Simulation summary

Sn2Ru3Si [Cmmm, orthorhombic] was studied in r²SCAN, where its density of states within about 0.2 eV of the Fermi level equals 0.304 states/eV per atom.
ordered Zr0.5Ti0.5Te2 [P2/m, monoclinic] (under +5.4% shear between [010] and [100]) was studied in HSE06+D3(BJ), where its density of states within about 0.2 eV of the Fermi level equals 0.242 states/eV per atom, its energy relative to the unstrained cell equals 7.737 meV/atom and its shear stress equals 1.678 GPa.
infinite-layer CuSrO2 [P4/mmm, tetragonal] (uniaxial strain ε = +1.2% along [110]) was studied in r²SCAN, where its density of states within about 0.2 eV of the Fermi level equals 0.176 states/eV per atom, its mean Fermi velocity equals 6.845 10⁵ m/s, its Drude plasma energy (mean over directions) equals 4.106 eV, its resistivity times mean free path, ρλ (mean over directions) equals 20.54 10⁻¹⁶ Ω m², its energy relative to the unstrained cell equals 1.559 meV/atom and its uniaxial stress, positive in tension equals 3.169 GPa.
Within r²SCAN, NbAgGa2 [P4/mmm] is found to have a density of states within about 0.2 eV of the Fermi level of 0.260 states/eV per atom, a Drude plasma energy (mean over directions) of 4.965 eV, a Drude plasma energy (in the basal plane) of 4.827 eV, a Drude plasma energy (along c) of 5.232 eV, a resistivity times mean free path, ρλ (mean over directions) of 17.47 10⁻¹⁶ Ω m² and a resistivity times mean free path, ρλ (in the basal plane) of 18.54 10⁻¹⁶ Ω m².
AuTi2 [I4/mmm, tetragonal] was studied in r²SCAN, where its density of states within about 0.2 eV of the Fermi level equals 0.429 states/eV per atom, its mean Fermi velocity equals 4.257 10⁵ m/s, its Drude plasma energy (mean over directions) equals 3.787 eV, its Drude plasma energy (in the basal plane) equals 3.823 eV, its Drude plasma energy (along c) equals 3.713 eV and its resistivity times mean free path, ρλ (mean over directions) equals 17.96 10⁻¹⁶ Ω m².
Within revTPSS, Cu3Al [Pmm2] is found to have a density of states within about 0.2 eV of the Fermi level of 0.278 states/eV per atom and a mean Fermi velocity of 9.204 10⁵ m/s.
Within r2SCAN+SOC, Ba2CuO3 [Immm] is found to have a density of states within about 0.2 eV of the Fermi level of 0.115 states/eV per atom.
Within GGA-PBEsol, DyNaS2 [R-3m, rhombohedral] (-2% (11-20) biaxial strain) is found to have a density of states within about 0.2 eV of the Fermi level of 1.468 states/eV per atom, a mean Fermi velocity of 0.464 10⁵ m/s, a spin polarisation near the Fermi level of -100 %, a largest spin moment on one atom of 4.820 μB, an energy relative to the unstrained cell of 5.603 meV/atom and a mean in-plane stress, positive in tension of -2.116 GPa.
Mg3SnS4 [P4/mmm] was studied in WC, where its density of states within about 0.2 eV of the Fermi level equals 0.023 states/eV per atom.
Within r²SCAN, Ga3AlNAs3 [P3m1] is found to have a density of states within about 0.2 eV of the Fermi level of 0.058 states/eV per atom.
CuAg2Mg [I4/mmm, tetragonal] (+1.2% (110) biaxial strain) was studied in HSE12s, where its density of states within about 0.2 eV of the Fermi level equals 0.253 states/eV per atom, its mean Fermi velocity equals 14.65 10⁵ m/s, its energy relative to the unstrained cell equals 2.203 meV/atom and its mean in-plane stress, positive in tension equals 1.651 GPa.
ordered AuGaS1.5Se0.5 [P3m1, trigonal] (at 3 gigapascals) was studied in r2SCAN+D3(BJ), where its density of states within about 0.2 eV of the Fermi level equals 0.301 states/eV per atom.
Within SCAN, NiMg [R-3m, rhombohedral] is found to have a density of states within about 0.2 eV of the Fermi level of 0.735 states/eV per atom.
AlZr2C MAX phase was studied in HSE06, where its density of states within about 0.2 eV of the Fermi level equals 0.249 states/eV per atom.
Au2Pt [C2/m, monoclinic] (uniaxial strain ε = +1.2% along [100]) was studied in HSE06, where its density of states within about 0.2 eV of the Fermi level equals 0.340 states/eV per atom, its energy relative to the unstrained cell equals 0.375 meV/atom and its uniaxial stress, positive in tension equals 0.687 GPa.
ordered EuSe0.5Te0.5 [Pmmn, orthorhombic] was studied in GGA-PBEsol (remark: doubtful), where its density of states within about 0.2 eV of the Fermi level equals 1.745 states/eV per atom.
Within HLE17, TaSi4C3Ge2 [Cm, monoclinic] is found to have a density of states within about 0.2 eV of the Fermi level of 0.362 states/eV per atom.
Zn2Pd2MgBa [P-3m1, trigonal] was studied in LDA, where its density of states within about 0.2 eV of the Fermi level equals 0.419 states/eV per atom.
AgPdTi2 [P4/mmm, tetragonal] was studied in r2SCAN+SOC (remark: doubtful), where its density of states within about 0.2 eV of the Fermi level equals 1.192 states/eV per atom.
Within LDA, Ni4Mn3Co [P4/mmm, tetragonal] (uniaxial strain ε = +0.8% along [110]) (remark: not the ground state) is found to have a density of states within about 0.2 eV of the Fermi level of 1.535 states/eV per atom, a spin polarisation near the Fermi level of -0.07 % and a largest spin moment on one atom of 1.638 μB.
AlTe [P63/mmc] was studied in TASK, where its density of states within about 0.2 eV of the Fermi level equals 0.227 states/eV per atom and its mean Fermi velocity equals 10.60 10⁵ m/s.
Ag2Ru4WTa [C2/m, monoclinic] was studied in HSE06, where its density of states within about 0.2 eV of the Fermi level equals 0.487 states/eV per atom.
Within BLYP, NbVW [P4/nmm] is found to have a density of states within about 0.2 eV of the Fermi level of 1.060 states/eV per atom.
NiGe2 [Pnnm] was studied in r2SCAN+rVV10, where its density of states within about 0.2 eV of the Fermi level equals 0.344 states/eV per atom.
Within r2SCAN+D4, Ag (silver) (+1.5% biaxial strain parallel to (110), zero out-of-plane strain) is found to have a density of states within about 0.2 eV of the Fermi level of 0.261 states/eV per atom, a mean Fermi velocity of 14.63 10⁵ m/s, a Drude plasma energy (mean over directions) of 9.262 eV, a resistivity times mean free path, ρλ (mean over directions) of 8.615 10⁻¹⁶ Ω m², an energy relative to the unstrained cell of 5.343 meV/atom and a mean in-plane stress, positive in tension of 3.350 GPa. Experiment gives unstrained Ag (Fm-3m) a plasma energy of 9.2 eV (Drude fit with constant interband permittivity).
Within r2SCAN+SOC, ZnAuZr [P6_3/mmc, hexagonal] is found to have a density of states within about 0.2 eV of the Fermi level of 0.446 states/eV per atom.
GaInFeMn [Pmmm, orthorhombic] (-3% biaxial strain parallel to (010), zero out-of-plane strain) was studied in LAK, where its density of states within about 0.2 eV of the Fermi level equals 0.330 states/eV per atom, its mean Fermi velocity equals 6.943 10⁵ m/s, its spin polarisation near the Fermi level equals -11.79 % and its largest spin moment on one atom equals 3.571 μB.
Within WC, ordered Sr0.5Ca0.5N2 [C2, monoclinic] (uniaxial strain ε = -1% along [010]) is found to have a density of states within about 0.2 eV of the Fermi level of 0.436 states/eV per atom, an energy relative to the unstrained cell of 0.179 meV/atom and a uniaxial stress, positive in tension of -0.513 GPa.
Ag2Y3Sc [P4/mmm, tetragonal] was studied in rev-vdW-DF2, where its density of states within about 0.2 eV of the Fermi level equals 1.044 states/eV per atom.
Within SCAN+rVV10, Cu4Pt [I4/m, tetragonal] is found to have a density of states within about 0.2 eV of the Fermi level of 0.317 states/eV per atom.
Within r2SCAN+SOC, A15 niobium-germanium is found to have a density of states within about 0.2 eV of the Fermi level of 1.357 states/eV per atom.
Within r2SCAN+rVV10, Ru2Mo [C2/c, monoclinic] is found to have a density of states within about 0.2 eV of the Fermi level of 0.790 states/eV per atom.